Calculated properties

r2SCAN+rVV10 run on trigonal BaMg2P2(0001)/trigonal Tm2O2S(0001) interface finished: work of separation = 0.77 J/m^2, minimum interfacial distance = 2.10 Å, interface dipole potential step ΔV = 0.16 eV
r2SCAN with HSE06 band edges run on largely disordered Al3Ir/amorphous Al2O3 stack, interfacial oxygen 2 nm⁻² (remark: a learned potential made the glass; doubtful) finished: φBp = 4.847 eV
dielectric-dependent PBE0 run on amorphous P0.9Ta0.1O2.5/GaN insulator-semiconductor interface (remark: a learned potential made the glass) finished: calculated Eg of the dielectric = 8.407 eV
r2SCAN meta-GGA run on VSi2 on Si(111), with segregated Zn finished: interfacial energy per unit area (γ_int) = 1.86 J/m^2